Simulation summary

Ta7Ir (Pm-3) was studied in OFR2, where its DOS within ~0.2 eV of E_F equals 0.842 states/eV per atom.
Within PBEsol, ordered TiMnIrGa0.5Al0.5 (P-4m2) (cell parameters taken from Ti2Mn2Co2GaAl) is found to have a magnetic moment of 0.2 Bohr magnetons per atom.